Crystal & Space group & Case & Functional & Remark & Result \\
\hline
Mg6Ag5Sn & Immm, no. 71 & In at the Sn position, 1 in 4 & r2SCAN & doubtful: the k-mesh, or the interpolation on it, may be too coarse & lattice constant a 4.674 Å; lattice constant b 6.828 Å; lattice constant c 14.12 Å \\
CdSn5Te6 & C2/m, no. 12 & - & r2SCAN & - & lattice constant a 7.735 Å; lattice constant b 13.41 Å; lattice constant c 7.743 Å \\
Ca4PBr5 & C2/m, no. 12 & Ge at the P position, 1 in 4 & HSE06 & - & lattice constant a 18.41 Å; lattice constant b 4.196 Å; lattice constant c 8.461 Å; mean distance from the doped site to its 6 nearest neighbours 2.941 Å; change in volume per atom 1.236 % \\
Cs2PtF4Cl2 & I4/mmm, no. 139 & Ba at the Cs position, 1 in 8 & r2SCAN & - & lattice constant a 6.935 Å; lattice constant c 8.237 Å; mean distance from the doped site to its 12 nearest neighbours 3.098 Å; change in volume per atom -3.407 % \\
Pb7Se5Te2 & C2/m & - & r2SCAN & - & lattice constant a 7.691 Å; lattice constant b 4.440 Å; lattice constant c 25.49 Å \\
MgCd2SSe2 & Cm & - & r2SCAN & - & lattice constant a 15.60 Å; lattice constant b 4.237 Å; lattice constant c 10.07 Å \\
Mo2GeSi3 & P4mm, no. 99 & Pb at the Ge position, 1 in 4 & r2SCAN & - & lattice constant a 3.257 Å; lattice constant c 8.055 Å; mean distance from the doped site to its 10 nearest neighbours 2.776 Å; change in volume per atom 3.261 % \\
Ti3Nb2CN4 & I4mm, no. 107 & - & r2SCAN & - & lattice constant a 3.064 Å; lattice constant c 21.61 Å \\
Y6CSe3S2 & C2/m & - & r2SCAN & - & lattice constant a 6.796 Å; lattice constant b 11.75 Å; lattice constant c 6.937 Å; density 5.366 g/cm³; mean distance to the nearest neighbour 2.648 Å; β of the conventional cell 109.0 ° \\
beta-GaSe & P63/mmc, no. 194 & Bi at the Se position, 1 in 16 & r²SCAN+D3(BJ) & - & lattice constant a 3.771 Å; lattice constant c 16.24 Å; mean distance from the doped site to its 3 nearest neighbours 2.702 Å; change in volume per atom 1.655 % \\
Hf4ZrS2Se8 & P3m1, no. 156 & Ta at the Hf position (site 4 of 4), 1 in 12 & r²SCAN+D3(BJ) & - & lattice constant a 3.714 Å; lattice constant c 30.67 Å; mean distance from the doped site to its 6 nearest neighbours 2.611 Å; change in volume per atom -1.031 % \\
Y3MoC3 & Cmcm, no. 63 & La at the Y position (site 1 of 2), 8.33% La & r2SCAN & - & lattice constant a 8.880 Å; lattice constant b 10.57 Å; lattice constant c 5.197 Å; mean distance from the doped site to its 5 nearest neighbours 2.667 Å; change in volume per atom 1.412 % \\
Si2CGe & Cm, no. 8 & Ga at the Si position (site 4 of 6), 5.56% Ga & r2SCAN & - & lattice constant a 12.93 Å; lattice constant b 3.435 Å; lattice constant c 8.530 Å; mean distance from the doped site to its 2 nearest neighbours 2.119 Å; change in volume per atom 0.213 % \\
Ga3N2As & P63mc, no. 186 & Mg at the Ga position (next to 4 N), 1 in 24 & r2SCAN & - & lattice constant a 3.430 Å; lattice constant c 17.27 Å; mean distance from the doped site to its 4 nearest neighbours 2.119 Å; change in volume per atom -0.233 % \\
FeGa5 & I4/mcm, no. 140 & Zn at the Ga position (2-fold site), 1 in 20 & PBEsol & - & lattice constant a 6.211 Å; lattice constant c 9.541 Å; mean distance from the doped site to its 2 nearest neighbours 2.441 Å; change in volume per atom -0.627 % \\
Fr2MnCl4 & I4/mmm & - & HSE06 & - & lattice constant a 5.221 Å; lattice constant c 17.34 Å \\
MgHf12In3 & P4/mmm, no. 123 & Zr at the Hf position (site 4 of 5), 4.17% Zr & r2SCAN & - & lattice constant a 4.417 Å; lattice constant c 17.67 Å; mean distance from the doped site to its 12 nearest neighbours 3.130 Å; change in volume per atom 0.099 % \\
MgZn4S4Se & Imm2, no. 44 & - & HSE06 & - & lattice constant a 3.907 Å; lattice constant b 3.908 Å; lattice constant c 27.66 Å; density 3.877 g/cm³; mean distance to the nearest neighbour 2.379 Å; shortest distance between two atoms 2.361 Å \\
RuCo7Ni4 & P3m1, no. 156 & Ag at the Ni position (site 4 of 4), 8.33% Ag & PBEsol & - & lattice constant a 2.502 Å; lattice constant c 24.04 Å; mean distance from the doped site to its 12 nearest neighbours 2.536 Å; change in volume per atom 1.559 % \\
Ba3V2O3S4 & P63, no. 173 & Sc at the vanadium position (3-fold site), 1 in 4 & PBEsol & - & lattice constant a 10.11 Å; lattice constant c 5.909 Å; mean distance from the doped site to its 3 nearest neighbours 1.944 Å; change in volume per atom 2.146 % \\
CrRh3 & Pm-3m, no. 221 & Pt at the Rh position, 16.7% Pt & r2SCAN & - & lattice constant a 3.801 Å; mean distance from the doped site to its 12 nearest neighbours 2.688 Å; change in volume per atom 1.128 % \\
Ca3TaNb3N8 & R-3m, no. 166 & P at the N position (3-fold site), 6.25% P & r2SCAN & - & lattice constant a 6.330 Å; lattice constant c 17.07 Å; mean distance from the doped site to its 3 nearest neighbours 2.503 Å; change in volume per atom 3.349 % \\
AgCu15Al4 & P4/mmm, no. 123 & Ge at the Al position (site 2 of 2), 12.5% Ge & r2SCAN & doubtful: the k-mesh, or the interpolation on it, may be too coarse & lattice constant a 3.663 Å; lattice constant c 18.30 Å \\
Sn2Ge3 & C2/m, no. 12 & In at the Ge position (site 2 of 3), 1 in 18 & PBEsol & - & lattice constant a 7.391 Å; lattice constant b 4.268 Å; lattice constant c 17.79 Å; mean distance from the doped site to its 4 nearest neighbours 2.651 Å; change in volume per atom 1.001 % \\